Simulation summary

tetragonal InLiO₂; DFT (r2SCAN); electronic permittivity behind the polarons 3.96; static permittivity behind the polarons 21.7
Sr₃BO₃P [P6₃/mmc, No. 194]; DFT (r2SCAN); electronic permittivity behind the polarons 4.39; static permittivity behind the polarons 11.9